Task: estimate the r2SCAN result for Nb3CrMn2Si3 [Amm2].
Answer: volumetric mass density 6.70 g/cc, energy above the convex hull of competing phases 22 meV/atom, cohesive energy of the solid 5.35 eV/atom and total density of states (TDOS) at E_F 0.58 per eV per atom

Task: estimate the r2SCAN result for FeAuSi₂ [No. 13].
Answer: volumetric mass density 9.38 g/cc, energy above the convex hull of competing phases 72 meV/atom, cohesive energy of the solid 4.50 eV/atom and total density of states (TDOS) at E_F 0.22 per eV per atom

Task: estimate the r²SCAN+U result for LiMg(SO₄)F [No. 74].
Answer: volumetric mass density 2.82 g/cc

Q: What does r2SCAN give for LiMnOs₃ [No. 12]?
A: The volumetric mass density is 14.45 g/cc, the energy above the convex hull of competing phases is 61 meV/atom, the cohesive energy of the solid is 5.82 eV/atom and the total density of states (TDOS) at E_F is 0.51 per eV per atom.

Q: What does r2SCAN give for ordered Ga₀.₅Al₁.₅O₃ [No. 155]?
A: The volumetric mass density is 4.67 g/cc, the energy above the convex hull of competing phases is 12 meV/atom and the cohesive energy of the solid is 6.06 eV/atom.

Task: estimate the r2SCAN result for Ta₅N₃ [No. 150].
Answer: volumetric mass density 15.50 g/cc, energy above the convex hull of competing phases 57 meV/atom, cohesive energy of the solid 7.83 eV/atom and total density of states (TDOS) at E_F 0.34 per eV per atom

Q: What does r2SCAN give for zircon-type LuPO₄?
A: The volumetric mass density is 6.52 g/cc, the energy above the convex hull of competing phases is -177 meV/atom and the cohesive energy of the solid is 6.44 eV/atom.
When it is measured, the density is 6.5 g/cm³ (single crystal, Ce-activated).

Task: estimate the r²SCAN+rVV10 result for InAlSnO₄ [No. 7].
Answer: volumetric mass density 6.03 g/cc, energy above the convex hull of competing phases 75 meV/atom and cohesive energy of the solid 5.27 eV/atom

Task: estimate the r2SCAN result for Ga₄Si [No. 82].
Answer: volumetric mass density 5.39 g/cc, energy above the convex hull of competing phases 275 meV/atom, cohesive energy of the solid 2.93 eV/atom and total density of states (TDOS) at E_F 0.42 per eV per atom

Q: What does r²SCAN+rVV10 give for LaBi₃O₆ [No. 8] (non-spin-polarized)?
A: The volumetric mass density is 8.08 g/cc and the cohesive energy of the solid is 4.86 eV/atom.

Q: What does r2SCAN give for InGe [No. 216]?
A: The volumetric mass density is 5.35 g/cc, the energy above the convex hull of competing phases is 253 meV/atom, the cohesive energy of the solid is 2.89 eV/atom and the total density of states (TDOS) at E_F is 0.66 per eV per atom.

Q: What does r2SCAN give for LiCuMn₃Te₄ [No. 33]?
A: The volumetric mass density is 5.85 g/cc and the cohesive energy of the solid is 3.20 eV/atom.

Task: estimate the r²SCAN+U+rVV10 result for BiCrGeO₅ [No. 55].
Answer: volumetric mass density 7.42 g/cc and energy above the convex hull of competing phases -12 meV/atom

Q: What does r2SCAN give for In₂SiO₅ [No. 14]?
A: The volumetric mass density is 5.31 g/cc, the energy above the convex hull of competing phases is 92 meV/atom and the cohesive energy of the solid is 5.17 eV/atom.

Task: estimate the r²SCAN+U result for CoF₃ [No. 62].
Answer: volumetric mass density 3.91 g/cc and energy above the convex hull of competing phases -127 meV/atom
Experimentally, CoF3 (hexagonal, R-3c) has a density of 3.88 g/cm³.

Q: What does r²SCAN+rVV10 give for Zr₃O₅(O₂) [No. 11]?
A: The volumetric mass density is 5.60 g/cc, the energy above the convex hull of competing phases is 104 meV/atom and the cohesive energy of the solid is 7.11 eV/atom.

Q: What does r²SCAN+rVV10 give for HfTiSbSe6 [C2/m]?
A: The volumetric mass density is 6.05 g/cc, the energy above the convex hull of competing phases is 42 meV/atom and the cohesive energy of the solid is 4.39 eV/atom.

Task: estimate the r2SCAN result for TiTa2AgZnSn2Ge [P4bm].
Answer: volumetric mass density 9.84 g/cc, energy above the convex hull of competing phases 209 meV/atom, cohesive energy of the solid 4.47 eV/atom and total density of states (TDOS) at E_F 0.52 per eV per atom

Q: What does r2SCAN give for Y₂Ge [No. 46]?
A: The volumetric mass density is 5.31 g/cc, the energy above the convex hull of competing phases is 35 meV/atom, the cohesive energy of the solid is 4.83 eV/atom and the total density of states (TDOS) at E_F is 0.54 per eV per atom.

Q: What does r2SCAN give for Ti₂MnAl [No. 225]?
A: The volumetric mass density is 5.07 g/cc, the energy above the convex hull of competing phases is 116 meV/atom, the cohesive energy of the solid is 4.30 eV/atom and the total density of states (TDOS) at E_F is 0.17 per eV per atom.

Q: What does r²SCAN+rVV10 give for Bi₂Mg₉Te₆ [No. 115]?
A: The volumetric mass density is 4.20 g/cc and the cohesive energy of the solid is 2.95 eV/atom.

Task: estimate the r2SCAN result for Cs2AgAu [Fm-3m].
Answer: volumetric mass density 5.77 g/cc, energy above the convex hull of competing phases 66 meV/atom and cohesive energy of the solid 2.03 eV/atom

Q: What does r2SCAN give for LiPt₂H₇ [No. 139]?
A: The volumetric mass density is 7.36 g/cc, the energy above the convex hull of competing phases is 39 meV/atom, the cohesive energy of the solid is 3.08 eV/atom and the total density of states (TDOS) at E_F is 0.07 per eV per atom.

Task: estimate the r²SCAN+rVV10 result for La₃AlO [No. 221].
Answer: volumetric mass density 6.04 g/cc, energy above the convex hull of competing phases -34 meV/atom, cohesive energy of the solid 5.34 eV/atom and total density of states (TDOS) at E_F 0.48 per eV per atom

Q: What does r²SCAN+U give for Cu₃VO₅ [No. 12]?
A: The volumetric mass density is 5.16 g/cc and the energy above the convex hull of competing phases is 81 meV/atom.

Q: What does r2SCAN give for Al2CO [Pna21]?
A: The volumetric mass density is 3.06 g/cc, the energy above the convex hull of competing phases is 82 meV/atom and the cohesive energy of the solid is 5.84 eV/atom.
When Al2CO (wurtzite, P63mc) is measured, the density is 3.09 g/cm³ (X-ray density).

Task: estimate the r2SCAN result for Y₃O₄ [No. 15].
Answer: volumetric mass density 4.88 g/cc, energy above the convex hull of competing phases 59 meV/atom and cohesive energy of the solid 7.02 eV/atom

Task: estimate the r²SCAN+D4 result for Bi₂Sb₂Se₃ [No. 166].
Answer: volumetric mass density 6.93 g/cc, energy above the convex hull of competing phases 12 meV/atom and total density of states (TDOS) at E_F 0.01 per eV per atom

Task: estimate the r²SCAN+U result for V₂O₃ [No. 33].
Answer: volumetric mass density 4.66 g/cc and energy above the convex hull of competing phases 55 meV/atom
In the lab, V2O3 (corundum, R-3c) shows a density of 4.87 g/cm³ (given as specific gravity).

Q: What does r²SCAN+U give for KSr₂Ni₂O₆ [No. 15]?
A: The volumetric mass density is 5.05 g/cc and the energy above the convex hull of competing phases is 47 meV/atom.

Q: What does r2SCAN give for Be₂AlGe₂N₅ [No. 20]?
A: The volumetric mass density is 4.57 g/cc, the energy above the convex hull of competing phases is 20 meV/atom and the cohesive energy of the solid is 5.21 eV/atom.

Task: estimate the r²SCAN+rVV10 result for Ir₂S₃ [No. 60].
Answer: volumetric mass density 10.19 g/cc and cohesive energy of the solid 5.40 eV/atom
As measured, it has a density of 10.2 g/cm³ (orthorhombic, 298 K) and a cohesive energy of 5.06 eV per atom.